Computed values

Crystal; Symmetry; System; Method; Remark; Result
hydroxylated bixbyite In2O3(111) (3.4 bridging OH nm⁻²); -; "reaction O-GaEt2* + H2O → O-GaEt(OH)* + C2H6 (co-reactant's ligand exchange; following O-H* + GaEt3 → O-GaEt2* + C2H6; the grafted Ga is bonded to one O and one OH of the surface), slab model with a 1.78 nm² lateral cell"; transition-state theory on HSE06-D3(BJ)//r2SCAN+rVV10; "r2SCAN+rVV10 missed its lab check on barriers; a higher saddle may lie on the way; the barrier may be largely the molecule's release from another site"; "log10 of the rate of crossing the barrier in s⁻¹ (from the gas at 1 Torr, per free site, 200 °C) -1.2; log10 of the rate of crossing the barrier in s⁻¹ (from the gas at 1 Torr, per free site, 300 °C) -0.7; log10 of the rate of crossing the barrier in s⁻¹ (from the gas at 1 Torr, per free site, 400 °C) -0.3; log10 of the rate constant of crossing the barrier in s⁻¹ (from the adsorbed state, 100 °C) -3.6; log10 of the rate constant of crossing the barrier in s⁻¹ (from the adsorbed state, 200 °C) -0.1; log10 of the rate constant of crossing the barrier in s⁻¹ (from the adsorbed state, 300 °C) 2.2"
elementary step BHCl* + * → BCl* + H* on Rh(100); -; -; rev-vdW-DF2; the saddle is mainly another motion than the bond's breaking; "B-H distance in the transition state (breaking bond) 1.23 Å; magnitude of the transition state's imaginary frequency (rigid slab) 353 cm-1; net Bader charge on the adsorbate in the transition state -0.05 e; zero-point correction to the forward barrier -0.04 eV"
Pb_Ga in free-standing monolayer GaSe; -; -; HSE06 hybrid DFT; not checked against measurements; formation energy when neutral (from fcc Pb and solid Ga) 1.97 eV
RuSi(110) (CsCl prototype, Ru/Si termination) with Sc on one Si site 2.1 Å deep; -; -; r2SCAN+rVV10 on rescaled rev-vdW-DF2 geometries; the same calculation in rev-vdW-DF2 missed its lab check on pure metals; "substitution energy (Sc taken from solid Sc, Si returned to solid Si) -0.71 eV; segregation energy (from the like site 4.2 Å deep, negative if this site is favored) 0.08 eV"
beta-Si3N4; P63/m; P on N's site, 6h N site, charge -2, P relaxed off the site, no free-carrier scattering, 1e20 defects/cm³, averaged over directions; HSE06 (partly with r2SCAN force constants) + T-matrix and Boltzmann transport; "the same calculation in r2SCAN missed its lab check on dopants that give free carriers; the defect's scattering is probably a little low; this method makes the pure crystal's conductivity far too high"; "lattice thermal conductivity at 300 K (free paths limited by boundaries to 20 nm) 15.6 W/(m K); lattice thermal conductivity at 300 K (free paths limited by boundaries to 100 nm) 27.9 W/(m K); lattice thermal conductivity at 300 K (free paths limited by boundaries to 1000 nm) 48.8 W/(m K)"
SiO2 on the polar faces of GaN; -; "O vacancy (charge 0; 4.1 Å into the amorphous SiO2 from the interface at the N face (000-1) of GaN; nearest its centre are Si at 1.2 Å, Si at 1.5 Å and O at 2.1 Å) in a stack"; PBEsol on HSE06 geometries; "atoms' shifts narrowly missed their lab check; one small model of the interface"; "initial-state O 1s binding-energy shift caused by the defect (one atom 2.6 Å from the defect's centre, the higher in value of 2 sorts there) 0.03 eV; initial-state O 1s binding-energy shift caused by the defect (one atom 2.8 Å from the defect's centre) 0.10 eV; initial-state Si 2p binding-energy shift caused by the defect (one atom 3.2 Å from the defect's centre) 0.06 eV; initial-state Si 2p binding-energy shift caused by the defect (one atom 3.3 Å from the defect's centre) -0.04 eV; initial-state Si 2p binding-energy shift caused by the defect (one atom 3.5 Å from the defect's centre) 0.05 eV; initial-state O 1s binding-energy shift caused by the defect (one atom 3.5 Å from the defect's centre) -0.04 eV"
indium gallium oxide (amorphous, 1 In per 5 Ga); -; "O atom (of a hydroxyl; neighbours Ga at 1.99 Å (which has 5 O), Ga at 1.99 Å (4 O), Ga at 2.03 Å (5 O); H at 0.998 Å; 1.0 Å from the defect) at an O vacancy with two H 4.2 and 7.2 Å away (charge +2; as one H on metal and a hydroxyl; the missing O was bonded to 3 Ga; the metals nearest to the vacant site are Ga at 1.9 Å, Ga at 2.2 Å, Ga at 2.3 Å, Ga at 3.0 Å and Ga at 3.0 Å)"; HSE06 ΔSCF on r2SCAN geometries; "a learned potential made the glass; without the cell's charged background, about 0.2 eV higher per unit of positive charge"; core-level O 1s binding-energy shift (relative to its element's mean in the defect-free film) 2.07 eV
silicon-I; -; S_Si-Ni_i pair, charge +1, spin 1/2, about C1 symmetry, nucleus: Si with 1 S at 2.32 Å and 3 Si at 2.34 to 2.37 Å, 4.21 Å from the atom with the most spin; r2SCAN on HSE06 geometries; the isotropic part lacks core polarization; "isotropic ²⁹Si hyperfine coupling a -12.5 MHz; axial ²⁹Si hyperfine coupling b (A∥ = a + 2b) -6.19 MHz"